compound, space group, system, method, remark, result
ferroelectric Pca2_1 Hf0.5Zr0.5O2(001) film sandwiched between Ti-terminated TiN(111) electrodes under short-circuit conditions, -, "8 cation planes thick, ordered alloy, rock-salt TiN strained to fit the film, abrupt single-domain model, polarization counted from cubic fluorite, with V in place of all the outermost cations and 1/2 O added for each outermost cation at its top interface, polarized away from the top interface, planes counted from the interface that the polarization points away from", r²SCAN+rVV10, not checked against measurements; some inner layers became distorted, "layer-projected DOS at the Fermi energy, cation layer 1 2.0 per eV per cation; layer-projected DOS at the Fermi energy, cation layer 2 0.052 per eV per cation; layer-projected DOS at the Fermi energy, cation layer 3 0.0026 per eV per cation; layer-projected DOS at the Fermi energy, cation layer 4 0.00018 per eV per cation; layer-projected DOS at the Fermi energy, cation layer 5 0.00029 per eV per cation; layer-projected DOS at the Fermi energy, cation layer 6 0.0055 per eV per cation"
fluorinated (-111) surface of monoclinic ZrO2 with 18.0 F atoms per nm², -, "reaction Zr* + 4 F* + 3 Hacnac(g) → Zr vacancy + ZrF(acnac)3(g) + 3 HF(g) (acnac = 4-iminopent-2-en-2-olate) at a top Zr atom (originally bonded to 6 F; already out on the surface, 6.4 Å from its lattice site), reconstructed surface, 1.33 nm² cell", ωB97M-V//r²SCAN+rVV10, "r2SCAN+rVV10 missed its lab check on which materials etch; the last uptake includes an O atom's return to its site; the surface has many rebuilt forms, and lower ones may exist; the surface is metastable, as it has a lower form", overall reaction energy per removed atom 2.78 eV
amorphous oxide with a metal composition of In:Ga:Zn = 4:2:3, -, "O atom (bonded to 1 In, 1 Ga and 1 Zn; 3.58 Å from the defect) at an O vacancy holding one H (charge -1; as H on metal; the missing O was bonded to 2 In and 2 Zn; nearest metals In at 1.7 Å, In at 2.1 Å, Zn at 2.3 Å, Zn at 2.3 Å and In at 3.2 Å)", r2SCAN, "such values missed their lab check; a learned potential made the glass; metals trap two of the electrons, and in HSE06 such forms are almost never as stable as charge +1", ¹⁷O quadrupole coupling C_Q (eQV_zz/h) 5.00 MHz; electric-field-gradient (EFG) asymmetry η 0.24
unpassivated clean InSb(110) surface, -, "reaction Ga(C2H5)3(g) → Ga(C2H5)2* + C2H5* (dissociative adsorption; Ga(C2H5)2 goes to the Sb atom and C2H5 to the In atom) at two bonded surface atoms (bare In and bare Sb), 1.80 nm² slab cell", RPBE//r²SCAN+rVV10, r2SCAN+rVV10 missed its lab check on barriers, "activation barrier relative to the adsorbed state 0.26 eV; energy of the transition state above the separated reactants 0.77 eV; activation energy for the back reaction 0.70 eV; maximum uphill energy along the reaction pathway, from any state to any later one 0.77 eV"
reaction Ni(tmeda)(CH3)Cl* → Ni(tmeda)Cl* + CH3* on Al-terminated Ni2Al3(10-11), -, tmeda: tetramethylethylenediamine, harmonic transition-state theory on r²SCAN+rVV10//rev-vdW-DF2, the same calculation in rev-vdW-DF2 missed its lab check on barriers; a bond is so stretched that an adsorbate may be little more than its pieces, log10 of the forward rate coefficient in s⁻¹ at 200 °C 9.3; log10 of the forward rate coefficient in s⁻¹ at 300 °C 9.9; log10 of the forward rate coefficient in s⁻¹ at 400 °C 10.4
the reaction ZrHBr3* + H* → ZrBr3* + H2* on Al-terminated D023-ZrAl3(110), -, -, optB88-vdW//rev-vdW-DF2, "the same calculation in rev-vdW-DF2 missed its lab check; only an estimate, as no saddle converged", E_act vs. separately adsorbed reactants 1.54 eV
gas-phase reaction SiHF(CH3)2 + HF → SiHF2CH3 + CH4, -, -, ωB97X-D3(BJ), -, d(Si–F) of the new bond in the first product 1.60 angstrom; Mayer bond order of the new Si-F bond in the first product 1.11; Si Hirshfeld charge (first product) 0.52 e; r(H–C) for the bond formed in the second product 1.10 angstrom; H–C Mayer bond order in the second product (new bond) 1.00
the reaction O2* → 2 O* on Ir(211) precovered with 1.6 acac per nm², -, "1.82 nm² cell, acac: acetylacetonate", RPBE//rev-vdW-DF2, the layer has a lower arrangement that the search missed; the search may have missed a lower arrangement of the layer; no saddle was found on the path, maximum energy along the proposed path relative to the separately adsorbed products 2.42 eV; energy of the highest point on the proposed path relative to the gas-phase reactant -2.04 eV
AlI2_ads + CuCl_ads → AlClI2_ads + Cu_ads on mixed Al/Cu-terminated θ-CuAl2(101), -, -, RPBE//rev-vdW-DF2, this method puts whole depositions too far uphill, ΔE of reaction with adsorbates at infinite separation -0.24 eV
β-Si3N4(0001) with 6.0 NH2 and 6.0 NH per nm², -, "gain peak (mostly the bend of NH bonded to two Si) in the infrared difference spectrum (after less before, reacting groups only, field normal to the surface, 20 cm-1 line width) of the step Mo(CO)6 → Mo(CO)5* + CO, 1.5 nm² cell", r²SCAN+rVV10, not checked against measurements; the product may have lower forms, "IR intensity increase ΔI per cell, as one line of the same peak height 16 km/mol"
decomposition of Al(C2H5)3* to Al(C2H5)2* + C2H5* on acac-covered Al/Ni-terminated NiAl(110) at 2.4 acac/nm², -, "1.64 nm² cell, acac: acetylacetonate", optB88-vdW//rev-vdW-DF2, the same calculation in rev-vdW-DF2 missed its lab check on clean surfaces' barriers; it binds differently on the clean surface; the clean surface's cell may differ in width, "coverage-induced shift of the transition-state energy from its clean-surface value, both relative to the gas phase 1.01 eV"
the reaction Cu(P(CH3)3)(acac)* → Cu(P(CH3)3)* + acac* on Al/Cu-terminated η2-CuAl(001) (axes b < c < a), -, acac: acetylacetonate, harmonic transition-state theory on r²SCAN+rVV10//rev-vdW-DF2, the same calculation in rev-vdW-DF2 missed its lab check on barriers, log10 of the forward rate coefficient in s⁻¹ at 200 °C 7.8; log10 of the forward rate coefficient in s⁻¹ at 300 °C 8.6; log10 of the forward rate coefficient in s⁻¹ at 400 °C 9.2; base-10 logarithm of the per-site reverse rate constant in s⁻¹ at 300 °C and unit coverages 3.9; log10 of the reaction probability per incident gas molecule at 300 °C 0.0
o-HfO2, #29, "defect pair of a Ti atom occupying a Hf lattice site and an Y atom occupying a Hf lattice site (TiHf–YHf), charge 0, spin 1/2, about C1 symmetry, nucleus: Hf with 7 O at 2.03 to 2.25 Å, 2.25 Å from the atom with the most spin", r²SCAN on HSE06 geometries, "hardly checked against measurements for such a metal; a lower, rearranged state exists; the electron may be partly the host's own; the isotropic part lacks core polarization", Hf-177 isotropic HFCC -10.4 MHz; ¹⁷⁷Hf anisotropic hyperfine parameter b (A∥ = a + 2b) 0.24 MHz
"SiO2(101) (α-cristobalite, single SiOH: 4.9 nm⁻²)", -, "O atom (in C3H11AlNO3; bonded to 2 O) of the adsorbed product of the step O-AlH2(NMe3)* + O3 → O-AlH(NMe3)(OOOH)* (earlier: AlH3(NMe3) binds at O-H and loses H as H2), areal coverage of 0.61 per square nanometer", HSE06 ΔSCF on r²SCAN+rVV10 geometries, "its lab check passed, but had no case like this; the product may have lower forms; less sure, as electrons probably drifted into a level that the hole pulls down", "O 1s binding energy (referenced to the vacuum level of the adsorbate-free surface, calibrated to one measured line) 541.82 eV; O 1s core-level shift with respect to the substrate line 3.87 eV"
formation of Si(OH)2(CH2NH2)(OP(O)(OH)2) and SiH3(OH) from Si(OH)2(OSiH3)(CH2NH2) and H3PO4 in water, -, "1 mol dm⁻³ in pure water, undissociated forms, no explicit solvent", PBE0-D3(BJ)/SMD//B3LYP-D4, checked against only a few measurements, Gibbs free energy of reaction at 25 °C -57.8 kJ/mol
wurtzite AlN, #186, "defect pair of a Ge atom occupying an Al lattice site and a H interstitial defect (Ge_Al–H_i), charge -1, spin 1/2, about Cs symmetry, nucleus: Ge with 1 H at 1.66 Å and 3 N at 2.01 to 2.10 Å, part of the defect and with the most spin", r²SCAN on HSE06 geometries, this charge is never the stable one; the isotropic part lacks core polarization, a_iso(⁷³Ge) -933 MHz; ⁷³Ge axial hyperfine parameter b (defined by A∥ = a + 2b) -4.81 MHz